Computed values

| Formula | Space group | Functional | Result |
|---|---|---|---|
| Mg2SSe | R3m | LDA | calculated direct gap Eg,dir 2.496 eV |
| InBSH4 | F-43m, cubic | PBEsol | near-Fermi-level density of states (DOS, window half-width ≈ 0.2 eV) 0.113 states/eV per atom |